First-principles data

Ni2 Te1 Y2 (space group P$\bar{6}$m2, hexagonal), (11$\bar{2}$0) surface plane, 8.0 Å film by r²SCAN+rVV10 → near-Fermi-level density of states (DOS, window half-width ≈ 0.2 eV) 0.718 states/eV per atom
InAlTe3 (space group R3m), sheet, 1 layer by HSE06+D3(BJ) → near-Fermi-level density of states (DOS, window half-width ≈ 0.2 eV) 0.160 states/eV per atom
Zr3GeO (space group Cmcm), (100) surface, 7.0 Å film by r²SCAN+D3(BJ) → near-Fermi-level density of states (DOS, window half-width ≈ 0.2 eV) 0.656 states/eV per atom
As1 La1 Rh2 Sb1 (space group P4/nmm, tetragonal) by vdW-DF-C09 → near-Fermi-level density of states (DOS, window half-width ≈ 0.2 eV) 0.687 states/eV per atom